formula; space group; case; method; remark; result
Ni1 Pt1; -; (110) film, t_film ≈ 12 Å, surface ∥ parent {100}_cubic, outermost Pt → Fe; GGA-PBE; -; "density of states within about 0.2 eV of the Fermi level 1.267 states/eV per atom; spin polarisation near the Fermi level -61.10 %; largest spin moment on one atom 3.130 μB"
Heusler LuCu2In; Fm-3m; (110) surface, 6.8 Å film; GGA-PBEsol; -; density of states within about 0.2 eV of the Fermi level 0.585 states/eV per atom
Ge1 Mo1 Si1; I4mm, No. 107; -; GGA-PBE; doubtful; density of states within about 0.2 eV of the Fermi level 0.136 states/eV per atom
L10 MgIn; -; -; GGA-PBE; -; "density of states within about 0.2 eV of the Fermi level 0.414 states/eV per atom; mean Fermi velocity 12.65 10⁵ m/s"
Al2 Sc1 Ta1; Pmn2₁, No. 31; (100) surface plane, film thickness 3.8 Å; BLYP; -; density of states within about 0.2 eV of the Fermi level 1.188 states/eV per atom
C2 I2 La1 Y1; Cm, No. 8; sheet, 1-layer; PBE+D3(BJ); -; density of states within about 0.2 eV of the Fermi level 0.296 states/eV per atom
B1 Co1 Ni1; Fmmm, No. 69; -; GGA-PBE; -; "density of states within about 0.2 eV of the Fermi level 0.845 states/eV per atom; spin polarisation near the Fermi level -25.00 %; largest spin moment on one atom 0.712 μB"
Pd2 Pt3; C2/m, No. 12; (001) surface plane, film thickness 13.1 Å; WC; doubtful; density of states within about 0.2 eV of the Fermi level 1.738 states/eV per atom
face-centered cubic metallic lithium; -; -; r²SCAN; -; "density of states within about 0.2 eV of the Fermi level 0.457 states/eV per atom; mean Fermi velocity 8.794 10⁵ m/s"
nisbite (nickel diantimonide); -; (010) surface plane, film thickness 9.6 Å; r²SCAN; -; density of states within about 0.2 eV of the Fermi level 0.523 states/eV per atom
Co2 Fe1 Pt3; P4/mmm, No. 123; (110) surface plane, film thickness 3.8 Å; GGA-PBEsol; -; "density of states within about 0.2 eV of the Fermi level 1.267 states/eV per atom; spin polarisation near the Fermi level -67.77 %; largest spin moment on one atom 3.081 μB"
NbWS2Se2; Cm; sheet, 2 layers; rev-vdW-DF2; -; density of states within about 0.2 eV of the Fermi level 0.543 states/eV per atom
chromium tetraboride; Immm, No. 71; (110) surface plane, film thickness 9.7 Å; DFT-LDA; doubtful; density of states within about 0.2 eV of the Fermi level 0.326 states/eV per atom
MnP-type platinum silicide; -; (010) surface plane, film thickness 9.0 Å; GGA-PBEsol; -; density of states within about 0.2 eV of the Fermi level 0.336 states/eV per atom
ordered Zr₀.₅Ti₀.₅Si; Pmn2₁, No. 31; -; DFT-LDA; -; density of states within about 0.2 eV of the Fermi level 0.282 states/eV per atom
C3 Ta1 Zr2; I4/mmm, No. 139; (001) surface plane, film thickness 20.6 Å; GGA-PBE; -; density of states within about 0.2 eV of the Fermi level 0.224 states/eV per atom
Co2AgCu; Cm; (010) surface, 6.5 Å film; vdW-DF-cx; -; "density of states within about 0.2 eV of the Fermi level 1.044 states/eV per atom; spin polarisation near the Fermi level -70.13 %; largest spin moment on one atom 1.810 μB"
Co1 Fe1 Ni2; Pmmm, No. 47; -; GGA-PBEsol; -; "density of states within about 0.2 eV of the Fermi level 0.861 states/eV per atom; mean Fermi velocity 2.903 10⁵ m/s; spin polarisation near the Fermi level -64.17 %; largest spin moment on one atom 2.614 μB"
N1 Ti1 Zr1; Pmn2₁, No. 31; -; r²SCAN; -; density of states within about 0.2 eV of the Fermi level 0.457 states/eV per atom
HfTiGe2Si2; F222; (110) surface, 4.4 Å film; DFT-LDA; -; density of states within about 0.2 eV of the Fermi level 0.606 states/eV per atom
manganese ditelluride; -; (001) film, thickness: approx. 8 Å; GGA-PBE; -; "density of states within about 0.2 eV of the Fermi level 0.420 states/eV per atom; spin polarisation near the Fermi level 60.57 %; largest spin moment on one atom 3.297 μB"
HfSnTe3S; Pm; sheet, 2 layers; PBE+D3(BJ); doubtful; density of states within about 0.2 eV of the Fermi level 0.248 states/eV per atom
B27 titanium monosilicide; -; -; GGA-PBEsol; -; density of states within about 0.2 eV of the Fermi level 0.298 states/eV per atom
TaW; Cmme; (110) surface, 7.9 Å film; r²SCAN; -; density of states within about 0.2 eV of the Fermi level 0.888 states/eV per atom